Computed values

At the r2SCAN level, Cl interstitial in a metal–insulator–metal stack of amorphous Al2O3 with Ru(0001) electrodes (2.0 Å from the electrode's outer plane at interface 1, 10.5×10¹³ per cm²) (remark: one site in one model; not checked against measurements) shows an E_f(E_F,electrode) relative to molecular Cl2 of -2.59 eV.
At the r2SCAN level, a Ti vacancy in a stack of amorphous ZrO2 between TiN(001) electrodes with 5.2 more O per nm² (in the electrode's outer plane at interface 1, at a site bonded to 5 N + 1 O, 8.6×10¹³ per cm²) (remark: one site in one model; includes another atom's leaving its site; includes a wider rearrangement of the stack; not checked against measurements) shows an E^f at the electrode E_F against elemental hcp Ti of 4.59 eV.
According to HSE06, La on Hf's site in a stack of monoclinic HfO2(010) between TiN(001) electrodes with 7.5 more O per nm² (8.5 Å from the electrode's outer plane at interface 1, in the monoclinic HfO2, at a site bonded to 7 O, 9.4×10¹³ per cm²) (remark: one site in one model; far spins add noise; a hybrid's energy for a metal is a doubtful reference; not checked against measurements) has a defect formation energy with E_F fixed at the electrode's Fermi level and bulk dhcp La and hcp Hf as reservoirs of 1.69 eV.
According to r2SCAN, the F_O substitution in the TaN(001)/amorphous SiO2/TaN(001) sandwich containing 4.0 extra O per nm² (9.2 Å from the electrode's outer plane at interface 1, in the amorphous SiO2, at a site bonded to 2 Si, 8.0×10¹³ per cm²) (remark: one site in one model; a lone defect's would differ; not checked against measurements) has a formation energy at the Fermi energy of the electrode, using F2 and O2 molecules as chemical potential references of 2.03 eV.
According to LAK, substitutional yttrium on the hafnium site in a monoclinic HfO2(010) capacitor with two Mo(110) electrodes and 5.6 extra oxygen atoms per square nanometer (10.5 Å from the electrode's outer plane at interface 2, in the monoclinic HfO2, at a site bonded to 7 O, 9.4×10¹³ per cm²) (remark: one site in one model; not checked against measurements) has a formation energy at the electrode's Fermi level against hcp Y and hcp Hf of -0.03 eV.
According to LAK, Cl interstitial in a Ti3AlC(001)/monoclinic HfO2(001)/Ti3AlC(001) stack (1.9 Å from the electrode's outer plane at interface 1, 7.5×10¹³ per cm²) (remark: one site in one model; not checked against measurements) has an E_f(E_F,electrode) relative to molecular Cl2 of -0.99 eV.
According to PBEsol, N_i in the amorphous HfO2 plus amorphous SiO2 stack between TiN(001) electrodes, with an excess O areal density of 1.7 nm⁻² (in the electrode's outer plane at interface 2 (with the amorphous SiO2), 8.6×10¹³ per cm²) (remark: one site in one model; not checked against measurements) has an E_f(E_F,electrode) relative to molecular N2 of 1.20 eV.
According to PBEsol, Sc substituting for Al in a stack of amorphous Al2O3 sandwiched between Mo(110) electrodes, with 6.2 nm⁻² of excess O (2.4 Å from the electrode's outer plane at interface 1, at a site bonded to 5 O, 8.9×10¹³ per cm²) (remark: one site in one model; not checked against measurements) has a formation energy at the electrode's Fermi level (against hcp Sc and fcc Al) of -1.33 eV.